Computed values

At the GGA-PBEsol level, BaAu (space group Pnma, No. 62) shows a resistivity ρ at 300 K of 45.0 μΩ-cm.